PET-OMat-S (machine-learned potential) gives Co3Ni2Ag3 (Cmmm) a bulk modulus K of 140 GPa. mBEEF gives a (001) slab of LaPdIn₂ (No. 63) (18.7 Å slab) a WF of 4.00 eV. HISS predicts that Sb substituting for Ge in Zr4Ru7Ge6 (Im-3m) (1 in 12) has a mean density of states in a window of roughly ±0.4 eV centred on E_F of 0.353 states/eV per atom. r2SCAN predicts that Cd6S5Te (C2) has an atomic volume of 26.8 A^3/atom. SOGGA gives a neutral Sn-on-Au antisite (10-fold site) in Au2Cu2Sn (I4mm) (25-atom cell, from the pure elements) (remark: doubtful: it includes the strain energy of another functional's geometry) a defect formation energy of 0.00 eV. r2SCAN gives Au_{Zn} (site 3 of 5) in Zn₁₅In (No. 187) (on 1 of 45 sublattice sites) a lattice parameter a of 5.258 Å, a cell parameter along the c axis of 10.30 Å, a mean dopant-site bond length (CN = 12) of 2.779 Å and a relative variation of the volume per atom of 0.128 %. HSE06 predicts that cadmium diarsenide (No. 98) has a calculated maximum bandgap in the neighbourhood of the Fermi energy of 0.928 eV and a calculated electronic gap between occupied and empty levels of 0.928 eV. When CdAs2 (I4122) is measured, the band gap is 1.0 eV (approximate value, crystalline). HISS predicts that CsNa2SbSe4 (I-42m) has a calculated maximum bandgap in the neighbourhood of the Fermi energy of 3.099 eV and a calculated electronic gap between occupied and empty levels of 3.099 eV.